When the (110) surface of Ba3O2 (I41md) (8.2 Å film) is calculated with TM, the computed band gap is 0.00 eV.
When Cr$_6$ZrGe$_6$ (P6/mmm) is calculated with PET-OMat-S (machine-learned potential), the formation energy is -0.20 eV per atom.
We ran HSE06 on Zn$_2$MnN$_3$ (Cmc2$_1$) (remark: not the ground state) and found that its largest spin moment on one atom is 1.979 μB.
We ran rVV10 on Cr2WS2Se4 (Cm) and found that its volume is 19.7 Å³ per atom.
We ran PET-MAD-S 1.6 (machine-learned potential) on the (010) face of ordered Ba$_{0.5}$Sr$_{0.5}$Ge (Pmc2$_1$) (18.8 Å film) and found that its surface energy is 0.72 J/m².
We ran r2SCAN on a neutral Ga antisite on the Sb site (site 1 of 4) in AlGa$_2$Sb$_3$ (Pmm2) (24-atom cell) and found that its mean outward shift of the defect site's first shell of neighbours is -0.143 Å and its largest shift of a host atom is 0.189 Å.
We ran r2SCAN on Sb substituting for Pb (next to 6 Te) in Pb2SnSTe2 (P3m1) (1 in 8) and found that its lattice constant a is 4.463 Å, its lattice constant c is 10.85 Å, its mean distance from the doped site to its 6 nearest neighbours is 3.189 Å and its change in volume per atom is 0.274 %.
When a Pt substitutional on Co in CoZr$_6$Si$_2$ (P31m) (1 in 6) is calculated with SG4, the density of states within about 0.4 eV of the Fermi level is 1.048 states/eV per atom.